hydroxylated α-quartz SiO2(0001) (9.7 geminal OH/nm²), C atom (in C12H31N4W; bonded to N and 3 C; one of 2 alike) of reacted W(NtBu)2(NMe2)2 (turned into C12H31N4W (with H from the slab, on O)), θ = 0.70 nm⁻² by r2SCAN on r2SCAN+rVV10 geometries (remark: other products may be lower) -> Q_Bader of C (ground state) 0.50 e, QTAIM charge of C in the presence of the core hole, including the hole's charge -0.64 e, ΔN_Bader of the adsorbate (core-hole state minus ground state, overestimates charge transfer) 0.09
pristine ruthenium (0001) substrate, C atom (bonded to H and 2 C, and to Ru of the surface; one of 2 alike) of intact adsorbed pyridine, θ = 0.99 nm⁻² by r2SCAN on r2SCAN+rVV10 geometries -> Q_Bader of C (ground state) -0.12 e, QTAIM charge of C in the presence of the core hole, including the hole's charge -1.23 e, ΔN_Bader of the adsorbate (core-hole state minus ground state, overestimates charge transfer) 0.85